Within r²SCAN on HSE06 geometries, Cr on Si's site in diamond cubic Si (space group Fd-3m) (charge -1, spin 3/2, about C3v symmetry, nucleus: Si with 3 Si at 2.32 Å and 1 Cr at 2.43 Å, 2.43 Å from the atom with the most spin) (remark: the isotropic part lacks core polarization) is found to have a ²⁹Si a_iso of 36.2 MHz and an axial spin-dipolar term b of the ²⁹Si A-tensor (A∥ = a_iso + 2b) of -0.36 MHz.
Within HSE06, As on Si's site next to N on C's site in 4H-SiC (space group P63mc) (4H polytype, charge +1, spin 1/2, on the hexagonal site of C and the quasi-cubic site of Si, about Cs symmetry, nucleus: Si with 4 C at 1.86 to 1.89 Å, 3.02 Å from the atom with the most spin, mean of 2 alike) (remark: the isotropic part lacks core polarization) is found to have a ²⁹Si a_iso of -30.5 MHz and an axial spin-dipolar term b of the ²⁹Si A-tensor (A∥ = a_iso + 2b) of -2.03 MHz.